Within r2SCAN+rVV10, Te_S in V5S4 (I4/m, #87) (1/12 substitution) is found to have a DOS within ~0.4 eV of EF of 0.618 states/eV per atom.
Neutral Al_Ta in TiTa2NbAl12 (Pmmm, #47) (32-atom supercell) was studied in GGA-PBEsol, where its DOS within ~0.4 eV of EF equals 0.301 states/eV per atom.
Neutral V_Sn in NbSnS2 (P6_3/mmc, #194) (32-atom supercell) was studied in r²SCAN, where its DOS within ~0.4 eV of EF equals 0.402 states/eV per atom.
Within r²SCAN, neutral C_i in MoN (P6_3/mmc, #194) (32-atom supercell) is found to have a DOS within ~0.4 eV of EF of 0.348 states/eV per atom.
Cl_Se (site 4 of 5) in Pt3SSe5 (P3m1, #156) (Cl doping level: 5%) was studied in PBE+D3(BJ), where its DOS within ~0.4 eV of EF equals 0.291 states/eV per atom.
Ti4InAlC2 (P-6m2, #187) was studied in GGA-PBE, where its DOS within ~0.4 eV of EF equals 0.360 states/eV per atom.
Nb5C2N3 (Cm, #8) was studied in AM05, where its DOS within ~0.4 eV of EF equals 0.452 states/eV per atom.
Within GGA-PBEsol, neutral Vac_N in WVN2 (P6_3/mmc, #194) (32-atom supercell) is found to have a DOS within ~0.4 eV of EF of 0.361 states/eV per atom.
SrPd2As2 (I4/mmm) was studied in GGA-PBEsol, where its DOS within ~0.4 eV of EF equals 0.413 states/eV per atom.
Mg16ScAl12 (I-43m, #217) was studied in DFT-LDA, where its DOS within ~0.4 eV of EF equals 0.376 states/eV per atom.
Vanadium incorporated on the titanium sublattice (site 1 of 2) in WTi3C4 (R-3m, #166) (V doping level: 8.33%) was studied in r²SCAN, where its DOS within ~0.4 eV of EF equals 0.299 states/eV per atom.
Neutral V_N in CaN2 (I4/mmm, #139) (24-atom supercell) was studied in r²SCAN, where its DOS within ~0.4 eV of EF equals 0.458 states/eV per atom.